Computed values

## SiH2F adsorbed on Si-terminated NiSi2(111)
r2SCAN+rVV10//rev-vdW-DF2 results
remark: the same calculation in rev-vdW-DF2 missed its lab check
formation energy (against HF(g), SiH4(g) and H2(g)): -1.89 eV

## 4-atom Ir cluster on α-cristobalite SiO₂(101) at 4.9 Cl nm⁻²
r2SCAN+rVV10 results
remark: this method missed its lab check; reactions weren't searched for, so a lower one may exist
energy of a form that breaks surface bonds, relative to the lowest intact form: -4.23 eV

## the gas-phase reaction NH2CH2CH2NH2 → CH2CHNH2 + NH3
transition-state theory on PBE0-D3(BJ) with Lindemann falloff results
remark: the same calculation in ωB97M-V missed its lab check on main-group rates
log10 of the rate constant in s⁻¹ (300 °C, in 100 Pa of N2): -13.1

## zinc-blende SiC (3C, F-43m) with 3.7% N substitution on the C sublattice (1.8×10²¹ dopants/cm³), non-SOC calculation, ordered array of neutral impurities, host at its undoped r2SCAN lattice constants
LAK on r2SCAN geometries results
remark: not checked against measurements
Fermi level above the conduction band edge (undoped host with as many electrons in rigid bands): 0.694 eV
density of states at the Fermi level (undoped host with as many electrons in rigid bands): 4.4e+21 per eV per cm³

## AlCl₂I* → AlClI* + Cl* on Al/Rh-terminated RhAl(110)
harmonic transition-state theory on r2SCAN+rVV10//rev-vdW-DF2 results
remark: the same calculation in rev-vdW-DF2 missed its lab check on barriers; a pose with a barely broken bond is lower; the saddle has no imaginary mode on a rigid slab
log10 of the forward rate constant in s⁻¹ (200 °C): 12.4
log10 of the forward rate constant in s⁻¹ (300 °C): 12.4
log10 of the forward rate constant in s⁻¹ (400 °C): 12.4
log10 of the backward rate constant in s⁻¹ (300 °C, per site at unit coverages): 12.4

## gas-phase dissociative ionization e⁻ + GeHEt2 → GeEt2 + H⁺ + 2 e⁻
CCSD(T)//ωB97X-D3(BJ) results
remark: not checked against measurements
thermochemical threshold energy at 0 K: 15.93 eV

## diamond (carbon), substitutional Pd
DD-RSH-CAM results
emission width at 300 K (electron capture at charge +1): 0.39 eV

## amorphous In-Ga-Zn-O (In:Ga:Zn = 1:1:4), Ga atom (bonded to 4 O; 3.89 Å from the defect) at an O vacancy (charge 0; the missing O was bonded to 1 In, 1 Ga and 1 Zn; nearest metals In at 1.9 Å, Zn at 2.0 Å, Ga at 2.0 Å, Zn at 3.2 Å and Zn at 3.3 Å)
LAK on r2SCAN geometries results
remark: such values missed their lab check; a learned potential made the glass; it may ionize in a larger cell
quadrupole coupling C_Q of ⁷¹Ga: 13.0 MHz

## reaction HCl* → Cl* + H* on Si-terminated CoSi2(111) precovered with 2.0 Co(Cp) per nm², A = 1.49 nm²
rev-vdW-DF2 results
remark: this method missed its lab check on clean surfaces' barriers; the barrier may be too low, as DFT didn't follow the whole path; any barrier to entering the layer is left out
energy of the transition state relative to the gas-phase reactant: -0.57 eV

## gaseous AsH2(OiPr)⁻, doublet, anion of: isopropoxyarsine
ωB97X-D3(BJ) results
remark: the ion is at best metastable
As-H distance (center to ligand): 1.527 Å
As-O distance: 2.302 Å
H-As-H angle: 93 degrees
smallest H-As-O angle: 84 degrees
largest H-As-O angle: 89 degrees

## gas-phase abstraction Ni(tmeda)Cl2 + SiH3 → Ni(tmeda)Cl + SiH3Cl, tmeda: tetramethylethylenediamine
PBE0-D3(BJ)//ωB97X-D3(BJ) results
remark: the same calculation in ωB97M-V missed its lab check on transition metals' reaction enthalpies
reaction enthalpy at 298 K: -94.3 kJ/mol

## adsorbed C₂H₆ on W(110)
rev-vdW-DF2 results
remark: this method missed its lab check on binding energies
harmonic free energy of adsorption at 10 Pa (200 °C): 0.71 eV
harmonic free energy of adsorption at 10 Pa (300 °C): 0.91 eV
harmonic free energy of adsorption at 10 Pa (400 °C): 1.09 eV

## MoSi2 (I4/mmm), free-standing 1.17 nm thick (001) film, 9 atomic layers, both faces Si-terminated and cut 1.29 Å above the next Mo layer, 300 K, current along [010]
PBEsol + non-self-consistent spin-orbit coupling on rescaled r2SCAN geometries results
remark: not checked against measurements
ballistic conductance per width: 3.70 G₀/nm
ballistic conductance per cross-sectional area: 0.245 ×10¹⁵ S/m²
ratio to the bulk's ballistic conductance per area: 2.09
ratio to the bulk's conductivity (at the same constant relaxation time): 1.80

## amorphous In-Ga-Zn-O (In:Ga:Zn = 5:1:3), defect-free quenched configuration #3
r2SCAN ΔSCF results
remark: such values missed their lab check; a learned potential made the glass
change in the mean binding-energy difference O 1s less In 3d (relative to crystalline In2O3): -0.01 eV
change in the mean binding-energy difference O 1s less Ga 2p (relative to crystalline β-Ga2O3): -0.25 eV
change in the mean binding-energy difference O 1s less Zn 2p (relative to crystalline ZnO): -0.39 eV

## protonolysis reaction Rh(CH₂CHCH₂)₃(g) + HI(g) → Rh(CH₂CHCH₂)₂I(g) + CH₃CHCH₂(g)
PBE0-D3(BJ)//ωB97X-D3(BJ) results
remark: the same calculation in ωB97M-V missed its lab check on transition metals' reaction enthalpies
reaction enthalpy at 298 K: -85.1 kJ/mol

## amorphous In-Ga-Zn-O (In:Ga:Zn = 2:1:3), Zn atom (bonded to 4 O; 2.99 Å from the defect) at interstitial H (charge +1; as a hydroxyl; nearest metals Zn at 2.3 Å, In at 2.3 Å, Zn at 2.4 Å, Ga at 2.7 Å and Zn at 3.0 Å)
DFT (r2SCAN) results
remark: such values missed their lab check; a learned potential made the glass
quadrupole coupling C_Q of ⁶⁷Zn: 17.6 MHz
field-gradient asymmetry η: 0.31

## a shorted capacitor of wurtzite GaN (0001) between Zr-ended ZrN(111) electrodes, 8 cation planes thick, rock-salt ZrN strained to fit the film, abrupt single-domain model
r2SCAN+rVV10 results
remark: the same calculation in HSE06 missed its lab check; carriers spilled into the film in r2SCAN+rVV10, so barriers and fields reflect a pinned band edge, not the interface; in GaN, electron barriers came out too high and hole barriers too low
electron barrier (interface that the polarization points away from): -1.00 eV
electron barrier (interface that the polarization points toward): 0.85 eV
hole barrier (interface that the polarization points away from): 3.28 eV
hole barrier (interface that the polarization points toward): 1.43 eV

## SiCl4 adsorbed on aminated monoclinic HfO2(001), with 3.8 bridging NH2 and 3.8 bridging OH per nm², coverage 0.95 per nm², intact
RPA@PBEsol//r2SCAN+rVV10 results
remark: not checked against measurements; the surface is metastable, as it has a lower form
adsorption energy (negative if bound): -1.05 eV

## one W atom on free-standing pristine graphene, at 4% biaxial tension, where it lands
r2SCAN+rVV10 results
Bader charge of W: 0.44 e
shortest W-C distance: 2.34 Å

## adlayer of ZrCp on Si-terminated ZrSi2(021) (axes c < a < b), A = 1.53 nm²
r2SCAN+rVV10//rev-vdW-DF2 results
remark: not checked against measurements
mean formation energy per adsorbate (5.2 per nm², against Zr(s), CH4(g) and H2(g)): 4.63 eV

## thermal ALD of Rh on Rh(111) from Rh(CH2CHCH2)(CO)2, then O2, then CH3OH, doses: 10 Pa for 2 s then 100 Pa for 10 s then 100 Pa for 10 s, with 5 s purges
a mean-field microkinetic model on rev-vdW-DF2 (worse than guessing on published processes) results
remark: this model missed its lab check; the model has no sink for the precursor's carbon, so any that stays limits growth; rests on which adsorbates are assumed to crowd each other; the precursor may go on decomposing, so the real window may end far lower; the film may be impure; near this end, the cycles swing, perhaps falsely, and their mean is taken
lowest temperature of the ALD window (scanned from 50 to 400 °C): 150 °C

## (112̄0)-oriented 180° domain wall in ZnS with the wurtzite structure, {11-20} inversion domain boundary, biaxially strained by +2% in the plane normal to [0001]
HSE06 on r2SCAN+rVV10 geometries results
remark: not checked against measurements
wall energy: 135.2 mJ/m²
barrier for the whole wall to move one step: 114.1 mJ/m²

## bixbyite indium sesquioxide (Ia3̄, no. 206), Cu atom occupying an In lattice site, charge +1, spin 3/2, on the In site with 6 O at a mean 2.18 Å, about C1 symmetry, nucleus: Cu with 6 O at 1.99 to 2.08 Å, part of the defect and with the most spin
r2SCAN on HSE06 geometries results
remark: transition-metal guests' couplings missed their lab check; the ground state is unsure; the orbital term is left out, and may be large
axial ⁶³Cu hyperfine coupling b (A∥ = a + 2b): -12.1 MHz

## aqueous Si-O scission with OH⁻ as the etching species (SiF₃-OSi(OH)F₂ cluster for SiO₂), 3 extra explicit H2O, [etchant] = 1 M, associative pathway
LC-ωPBE-D3(BJ)/SMD//B3LYP-D4 results
remark: this method missed its lab check
Gibbs energy of the fourth transition state relative to the separated reactants (Si-O breaks and 3 H transfers, 25 °C): -40.7 kJ/mol
Gibbs energy of the product complex relative to the separated reactants (25 °C): -88.9 kJ/mol

## N₂H₄* + F* → NH₂NH* + HF* on Ir(111) (7.8 F/nm² precoverage), A = 1.03 nm²
harmonic transition-state theory on RPBE//rev-vdW-DF2 results
remark: a lower minimum lies just before the saddle; may be too fast, as any rise to the separated fragments isn't counted
log10 of the forward rate constant in s⁻¹ (200 °C, per site at unit coverages): 8.0
log10 of the forward rate constant in s⁻¹ (300 °C, per site at unit coverages): 8.9
log10 of the forward rate constant in s⁻¹ (400 °C, per site at unit coverages): 9.6

## Cl adatom on clean Cu(100), surface concentration 0.99E14 cm-2
RPBE results
shortest bond from adsorbate Cl to surface Cu: 2.55 Å

## gas-phase dissociative ionization e⁻ + InCl2(SMe) → InCl2 + SMe⁺ + 2 e⁻
ωB97M-V//ωB97X-D3(BJ) results
remark: not checked against measurements
thermochemical threshold energy at 0 K: 11.99 eV

## Ni₂Al₃ (P3̄m1, no. 164), (0001) facet, outer planes as cut: Al/Ni/Al/Al at depths of 0.0/0.7/1.7/3.2 Å, axes: 4.0 × 4.0 × 4.9 Å
optB88-vdW//rev-vdW-DF2 results
remark: not checked against measurements
work function: 4.47 eV

## self-trapped holes (a peroxide at charge +2) in amorphous Ga-Zn oxide (Ga:Zn = 5:1), on atoms within a few Å of an O site at the top of the valence band, originally bonded to Zn at 1.89 Å, Ga at 1.90 Å, Zn at 1.95 Å
HISS results
remark: a learned potential made the glass; not checked against measurements, and a related check on crystals missed; a single hole may be bound too weakly; one site in one model
transition level below conduction band (+2/+1): 2.49 eV
transition level below conduction band (+1/0): 3.50 eV
transition level above valence band (+2/+1): 1.81 eV
transition level above valence band (+1/0): 0.80 eV

## gaseous PbOCl, name: chlorooxolead
ωB97M-V without VV10//ωB97X-D3(BJ) results
dipole moment: 4.51 D

## rutile-phase TiO₂ in which, per 8 formula units, W occupies 2 of the Ti sites and 1 Ti site is left empty, lowest arrangement found, stress-free, space group C2/m, the ideal rutile cell's axes a ≤ b, single domain at 0 K and fixed strain
DFT-PBEsol results
remark: the same calculation in r2SCAN+rVV10 missed its lab check; undoped rutile TiO2 comes out much too soft
lowest principal static permittivity: 46.6
middle principal static permittivity: 98.2
highest principal static permittivity: 98.8

## t-ZrO₂ (101) slab in vacuum (P42/nmc, 10 cation layers), clean slab, indexed to a 3.6 × 3.6 × 5.2 Å bulk cell
r2SCAN+rVV10 results
remark: this method missed its lab check
change from the bulk in the spacing between cation layers 1 and 2 (counted from the surface, mean of both faces): -1.7 %
change from the bulk in the spacing between cation layers 2 and 3 (counted from the surface, mean of both faces): -0.2 %
change from the bulk in the spacing between cation layers 3 and 4 (counted from the surface, mean of both faces): 0.0 %
change from the bulk in the spacing between cation layers 4 and 5 (counted from the surface, mean of both faces): 0.1 %
change from the bulk in the spacing between cation layers 5 and 6 (counted from the surface, mean of both faces): 0.2 %